At the PBE level, Mn2SnO6 in #136 shows a net moment of 0.00 μB/atom.
According to r²SCAN+rVV10, NbSeBr in P21/m has a net moment of 0.00 μB/atom.
At the r2SCAN level, ScOs2 in #227 shows a net moment of 0.00 μB/atom.
According to r2SCAN, LiLa2O2(AsO4) in #5 has a net moment of 0.00 μB/atom.
According to r²SCAN+rVV10, BaCu2S2 in #139 has a net moment of 0.00 μB/atom.
At the r2SCAN level, Mn2RuPd7Pt2 in #65 shows a net moment of 1.15 μB/atom.
At the r2SCAN level, LaFe4As2 in P42/mnm shows a net moment of 1.54 μB/atom.
At the r2SCAN level, RbMnCrSe2 in I-4m2 shows a net moment of 0.00 μB/atom.
At the r2SCAN level, Th2AgAuIn2 in #186 shows a net moment of 0.00 μB/atom.
According to r²SCAN+rVV10, Li2SrSb2 in P4/nmm has a net moment of 0.00 μB/atom.
According to r2SCAN, Li4Hf4Os3 in I4/mmm has a net moment of 0.00 μB/atom.
According to r2SCAN, MgCdV2O6 in #11 has a net moment of 0.20 μB/atom.
At the PBE level, SnF3 in R-3 shows a net moment of 0.00 μB/atom.
At the r²SCAN+rVV10 level, chalcopyrite TlCuS2 in I-42d shows a net moment of 0.00 μB/atom.
At the r²SCAN+D4 level, TaOF3 in I-43m shows a net moment of 0.00 μB/atom.
According to r2SCAN, PaURh2 in F-43m has a net moment of 0.30 μB/atom.